DFT results

DFT-LDA gives B3N2P in C2/m a DOS within ~0.4 eV of EF of 0.058 states/eV per atom.
GGA-PBEsol predicts that Ni3Au2Ag3Sn4 in P2/m has a DOS within ~0.4 eV of EF of 0.409 states/eV per atom.
GGA-PBE predicts that Co7Si4 in P-6m2 (NM calculation) (remark: doubtful: the average over energy may be far from the value at the Fermi level itself, and can even change the other way) has a DOS within ~0.4 eV of EF of 1.110 states/eV per atom.
GGA-PBEsol gives Ta7Co6 in R-3m (sheared by +1.5% between the [0001] and [11-20] axes) a DOS within ~0.4 eV of EF of 1.021 states/eV per atom, a ΔE vs. the undeformed cell of 0.853 meV/atom and a shear component of the stress tensor of 1.317 GPa.